First-principles data

compound, symmetry, case, theory, remark, result
Ca2NbO6Pd, P21/m, evaluated at temperature T = 600 K, r²SCAN, -, 50% thermal conductivity accumulation frequency at 100 nm grain size 85 1/cm; 90% thermal conductivity accumulation frequency at 100 nm grain size 326 1/cm
BaCoSiO4, P63, -, r2SCAN+U, -, V/N 14.9 Å³/atom
orthorhombic FeGaO3, -, -, r2SCAN+U and HSE06, -, εs 17.1
Mg2MnHfO6, R3, at 600 K, r2SCAN+U, -, intragrain lattice thermal conductivity along a for a grain size of 100 nm 3.2 W m⁻¹ K⁻¹; κL ∥ b (within one 100 nm grain) 3.2 W m⁻¹ K⁻¹; lattice thermal conductivity along the c axis within a single 100 nm grain 3.1 W m⁻¹ K⁻¹
LaO4Sb, P21/c, -, r²SCAN, without LO-TO splitting, ω_max(Γ) 707 1/cm
N8TaTi7, Fm-3m, -, r²SCAN, -, superconducting Tc (mu* = 0.10) 20 K; superconducting Tc (mu* = 0.16) 14 K
W2MoSe4S2, P3m1, -, r2SCAN + SOC, "The undoped crystal's own electrons and holes change the coefficient by 10 μV/K or more up to 10¹⁸ per cm³ at 600 K and up to 10¹⁹ at 900 K, and the second set's often at heavier doping and lower temperature too. Those values, of which some even have their sign reversed, hang on the gap, and on giving electrons and holes the same relaxation time. r2SCAN usually makes a gap too narrow. HSE06 gives these bands a gap of 0.84 eV", undoped a-axis Seebeck coefficient at 300 K -205 μV/K; undoped a-axis Seebeck coefficient at 600 K -167 μV/K; undoped a-axis Seebeck coefficient at 900 K -139 μV/K
CaCu2O2, I41/amd, -, r2SCAN + SOC, -, intrinsic electron or hole concentration at 900 K 3.8e+15 cm⁻³
Ge2Os, C2/m, CB electrons, HSE06 + SOC, -, (S²σ/τ)_max at T = 300 K 8.7 ×10¹⁰ W/(m K² s); (S²σ/τ)_max at T = 600 K 24 ×10¹⁰ W/(m K² s); (S²σ/τ)_max at T = 900 K 48 ×10¹⁰ W/(m K² s)
YCuW2O8, P-1, -, r2SCAN + SOC, "The undoped crystal's own electrons and holes change the coefficient by 10 μV/K or more up to 10¹⁸ per cm³ at 900 K, and the second set's often at heavier doping and lower temperature too. Those values hang on the gap, and on giving electrons and holes the same relaxation time. r2SCAN usually makes a gap too narrow. HSE06 gives these bands a gap of 2.35 eV", largest principal value of the undoped σ/τ tensor at 600 K 5e-05 ×10¹⁸ per Ω m s; largest principal value of the undoped σ/τ tensor at 900 K 0.0052 ×10¹⁸ per Ω m s; second-highest principal conductivity over scattering time at 600 K without doping 3e-05 ×10¹⁸ per Ω m s; second-highest principal conductivity over scattering time at 900 K without doping 0.0030 ×10¹⁸ per Ω m s; intrinsic conductivity per relaxation time σ/τ at 600 K along the least conductive axis 1.8e-05 ×10¹⁸ per Ω m s; intrinsic conductivity per relaxation time σ/τ at 900 K along the least conductive axis 0.0020 ×10¹⁸ per Ω m s
ordered Ba0.25Sr0.75S, P4/mmm, -, r2SCAN+rVV10, without LO-TO splitting, ω_max(Γ) 259 1/cm
PbFCl-type ClFSr, -, p-type conduction, r2SCAN + SOC, "The holes are so heavy that they may hop rather than move in bands, which the calculation assumes", Seebeck coefficient α for a doping density of 1e+18/cm³ at 300 K 734 μV/K; Seebeck coefficient α for a doping density of 1e+19/cm³ at 300 K 536 μV/K; Seebeck coefficient α for a doping density of 1e+20/cm³ at 300 K 340 μV/K; Seebeck coefficient α for a doping density of 1e+21/cm³ at 300 K 165 μV/K